First-principles data

formula	system	method	remark	result
amorphous Al2O3 with 7.2 OH per nm²	reaction [C6H13S]* + Mo(CO)6 → [C6H13S]Mo(CO)5* + CO at a full inhibitor layer of hexanethiol (bound by HexSH + OH* → C6H13S* + H2O; 4.5 per nm²), 1.11 nm² cell, gas at 10 Pa	transition-state theory on optB88-vdW//r²SCAN+rVV10	not checked against measurements; from a constrained structure, not a true saddle; one patch of a glass that a learned potential made; the slab has a lower form; with estimated vibrations	log10 of the net rate per site in s⁻¹, ignoring competing reactions (150 °C) -28.8; log10 of the net rate per site in s⁻¹, ignoring competing reactions (250 °C) -23.3; log10 of the net rate per site in s⁻¹, ignoring competing reactions (350 °C) -19.6
amorphous SiO₂ film surface with an areal OH density of 4.1/nm²	reaction O-H* + HfCp(NMe2)3 → O-Hf(C5H5)(NMe2)2* + HNMe2 (HfCp(NMe2)3 = (cyclopentadienyl)tris(dimethylamido)hafnium) at a full inhibitor layer of pivalic acid (bound by tBuCOOH + OH* → C5H9O2* + H2O; 2.8 per nm²), less one molecule per cell,, 1.45 nm² cell, gas at 10 Pa	transition-state theory on rev-vdW-DF2//r²SCAN+rVV10	not checked against measurements; an unconfirmed saddle; one patch of a glass that a learned potential made; the separated products may be too high; the slab has a lower form; with estimated vibrations	log10 of the net rate per site in s⁻¹, ignoring competing reactions (150 °C) -5.5; log10 of the net rate per site in s⁻¹, ignoring competing reactions (250 °C) -5.4; log10 of the net rate per site in s⁻¹, ignoring competing reactions (350 °C) -5.3
NH₂/NH-terminated amorphous Si₃N₄ (4.3 NH₂/nm², 4.3 NH/nm²)	reaction N-H* + MoCp2H2 → N-MoH(C5H5)2* + H2 (MoCp2H2 = bis(cyclopentadienyl)dihydridomolybdenum), 1.16 nm² cell, gas at 10 Pa	transition-state theory on rev-vdW-DF2//r²SCAN+rVV10	this method missed its lab check on sticking probabilities; its edge-sharing tetrahedra may be unusually reactive; one patch of a glass that a learned potential made; the slab has a lower form; with estimated vibrations	log10 of the net rate per site in s⁻¹, ignoring competing reactions (150 °C) -22.7; log10 of the net rate per site in s⁻¹, ignoring competing reactions (250 °C) -18.6; log10 of the net rate per site in s⁻¹, ignoring competing reactions (350 °C) -15.9; log10 of the net rate per site in s⁻¹, ignoring competing reactions (450 °C) -13.9
clean Mo(110) surface	reaction C4H10N* → C4H9* + HN* at a full inhibitor layer of butylamine (bound by BuNH2 → C4H10N* + ½ H2; 5.9 per nm²), 1.54 nm² cell	transition-state theory on r²SCAN+rVV10	this method missed its lab check on layers' densities and losses; the loss may only thin the layer; the product can fall back, so it assumes a further step that takes 1 s; the products may lie far above their lowest places; with estimated vibrations	log10 of the net rate per site in s⁻¹, ignoring competing reactions (150 °C) -1.7; log10 of the net rate per site in s⁻¹, ignoring competing reactions (250 °C) 1.2; log10 of the net rate per site in s⁻¹, ignoring competing reactions (350 °C) 3.0; log10 of the net rate per site in s⁻¹, ignoring competing reactions (450 °C) 2.9